At the TM level, rhombohedral NbRu3Si4 (R3) shows a density of electronic states g(E) within roughly 0.2 eV on either side of the Fermi level of 0.537 states/eV per atom.
At the HISS level, tetragonal AlCuIr2 (P4mm) shows a density of electronic states g(E) within roughly 0.2 eV on either side of the Fermi level of 0.462 states/eV per atom and a ⟨vF⟩ of 4.930 10⁵ m/s.